DFT results

With r²SCAN+SOC, we obtain for PbC₁₂N₄H₁₀Cl₂ (P1̄, #2) a ni(900 K) of 3.7e+15 cm^-3.
Calculations on ThCr2B6 (Immm) with HSE06+SOC yield a ni(300 K) of 2.9e+21 cm^-3, a ni(600 K) of 2.9e+21 cm^-3 and a ni(900 K) of 3e+21 cm^-3.
Calculations on HgGa₂Se₂ (R3̄m, #166) with r²SCAN+SOC yield a ni(600 K) of 6.5e+13 cm^-3.
Calculations on Zn4In2O7 (P63/mmc) with r²SCAN+SOC (remark: The undoped crystal's own electrons and holes change the coefficient by 10 μV/K or more up to 10¹⁸ per cm³ at 900 K, and the second set's often at heavier doping and lower temperature too. Those values hang on the gap, and on giving electrons and holes the same relaxation time. r2SCAN usually makes a gap too narrow) yield a ni(600 K) of 1.4e+15 cm^-3.
Calculations on Sr₄CaTe₅ (I4/mmm, #139) with HSE06+SOC yield a ni(900 K) of 1.3e+14 cm^-3.
Calculations on Ba₃Ta₂S₈ (P2/m, #10) with HSE06+SOC yield a ni(600 K) of 1e+14 cm^-3.
With r²SCAN+SOC, we obtain for La₂S₃ (Pnma, #62) (remark: The undoped crystal's own electrons and holes change the coefficient by 10 μV/K or more up to 10¹⁸ per cm³ at 900 K, and the second set's often at heavier doping and lower temperature too. Those values hang on the gap, and on giving electrons and holes the same relaxation time. r2SCAN usually makes a gap too narrow. HSE06 gives these bands a gap of 1.68 eV) a ni(600 K) of 3.2e+14 cm^-3.
With HSE06+SOC, we obtain for SrAgScSe₃ (P2₁/m, #11) a ni(600 K) of 6.4e+13 cm^-3.
With r²SCAN+SOC, we obtain for Mg4TeSe3 (R3m) a ni(900 K) of 1.2e+14 cm^-3.
Calculations on Ba₃Ca₂Si₂N₆ (C2/c, #15) with r²SCAN+SOC yield a ni(900 K) of 6.8e+14 cm^-3.
With HSE06+SOC, we obtain for Sn2O(CN2) (Pccn) a ni(900 K) of 2.6e+14 cm^-3.
Calculations on As2TeSe2 (C2/m) with r²SCAN+SOC (remark: The undoped crystal's own electrons and holes change the coefficient by 10 μV/K or more up to 10¹⁸ per cm³ at 600 K and up to 10¹⁹ at 900 K, and the second set's often at heavier doping and lower temperature too. Those values, of which some even have their sign reversed, hang on the gap, and on giving electrons and holes the same relaxation time. r2SCAN usually makes a gap too narrow. HSE06 gives these bands a gap of 0.91 eV) yield a ni(300 K) of 3.7e+13 cm^-3.
With HSE06+SOC, we obtain for LaSiP₃ (P2₁/c, #14) a ni(600 K) of 5.1e+14 cm^-3.
With r²SCAN+SOC, we obtain for Cu₂GaAlO₄ (P3̄m1, #164) a ni(900 K) of 9.9e+15 cm^-3.
Calculations on Cs3Bi2Br9 (P-3m1) with r²SCAN+SOC yield a ni(900 K) of 1.1e+15 cm^-3.
Calculations on SrSnTa2O7 (I-4m2) with HSE06+SOC yield a ni(600 K) of 2.5e+14 cm^-3.
With HSE06+SOC, we obtain for Na₂Se₂ (P6₃/mmc, #194) a ni(600 K) of 1.8e+14 cm^-3.
Calculations on TaO₂ (I4₁/a, #88) with r²SCAN+SOC (remark: The undoped crystal's own electrons and holes change the coefficient by 10 μV/K or more up to 10¹⁹ per cm³ at 600 K and up to 10²⁰ at 900 K, and the second set's often at heavier doping and lower temperature too. Those values, of which some even have their sign reversed, hang on the gap, and on giving electrons and holes the same relaxation time. r2SCAN usually makes a gap too narrow. HSE06 gives these bands a gap of 1.32 eV; The holes are so heavy that they may hop rather than move in bands, which the calculation assumes) yield a ni(300 K) of 8.3e+14 cm^-3.
Calculations on Ba3BN3 (P4/mmm) with HSE06+SOC yield a ni(600 K) of 1.8e+14 cm^-3.
Calculations on ZnInGaO₄ (R3m, #160) with r²SCAN+SOC yield a ni(900 K) of 1.6e+15 cm^-3.
Calculations on Ag₂GeO₃ (P2₁2₁2₁, #19) with HSE06+SOC yield a ni(600 K) of 3.3e+14 cm^-3.
Calculations on Ba2SnSe2S2 (P21/m) with r²SCAN+SOC yield a ni(900 K) of 2.1e+14 cm^-3.
Calculations on Ba5In4Te4S7 (Imm2) with HSE06+SOC yield a ni(900 K) of 1.6e+14 cm^-3.
With r²SCAN+SOC, we obtain for α-Ce(SO₄)₂·4H₂O (remark: The undoped crystal's own electrons and holes change the coefficient by 10 μV/K or more up to 10¹⁸ per cm³ at 900 K, and the second set's often at heavier doping and lower temperature too. Those values hang on the gap, and on giving electrons and holes the same relaxation time. r2SCAN usually makes a gap too narrow. HSE06 gives these bands a gap of 2.56 eV; The holes are so heavy that they may hop rather than move in bands, which the calculation assumes) a ni(600 K) of 1.7e+16 cm^-3.